| crystal | space group | system | functional | remark | result |
|---|---|---|---|---|---|
| RbLi2YCl6 | R-3 | - | HISS | doubtful | electron effective mass 1.90 m_e |
| Ru2NbTi | P4/mmm | (1 1 0) face, 10.8 Å film | PBEsol | doubtful | density of states within about 0.2 eV of the Fermi level 0.809 states/eV per atom |
| La2Y4Sn3O2 | I4/mmm | (101) surface, 4.6 Å film | PBEsol | - | surface energy 1.02 J/m2 |
| AlGa4BN4Sb2 | Cm | - | r2SCAN | - | density of states within about 0.4 eV of the Fermi level 0.137 states/eV per atom |
| Nb2B | Pnnm | - | MACE-MPA-0 (machine-learned potential) | - | volume 14.6 Å³/atom |
| Cs2UO2Cl4 | C2/m | N substituting for O, 12.5% N | r2SCAN | - | net spin moment of the cell 1 μB |
| Y2MgS3 | P-3m1 | V_S^× (next to 3 Mg and 3 Y), 24-atom cell | TM | - | density of states within about 0.4 eV of the Fermi level 0.278 states/eV per atom |
| InTlK4Cl6 | C2/m | - | MACE-MPA-0 (machine-learned potential) | - | bulk modulus 17 GPa |
| MoLa2MgO6 | R-3 | V_O^×, 30-atom cell, from the pure elements | r²SCAN+D3(BJ)-ATM | doubtful: it includes the strain energy of another functional's geometry | formation energy 5.41 eV |
| Sr3Ga3Ge2TaO14 | P321 | Si_Ga, 1 in 6 | r2SCAN | - | substitution energy -0.46 eV |
| Li2NbF6 | P-31m | (10-10) surface, 8.6 Å film | HSE06 | - | calculated band gap 0.00 eV |
| AsTe2 | P2_1 | P_Te (site 2 of 4), 1 in 24 | HSE06+D3(BJ) | - | calculated gap between filled and empty levels 0.000 eV |
| RhSrF6 | R-3m | (11-20) face, 3.6 Å film | r2SCAN | - | surface energy 0.23 J/m2 |
| CoHf3 | Cmcm | Rh_Co, 25% Rh | r²SCAN-L | - | density of states within about 0.4 eV of the Fermi level 1.157 states/eV per atom |
| GaRbCs2F6 | Fm-3m | (1 1 0) face, 6.5 Å film | PBEsol | - | ionization potential 6.72 eV |
| Ti3Br2Cl4 | P1 | - | LDA | doubtful | hole mass (harmonic mean over directions) 0.911 m_e |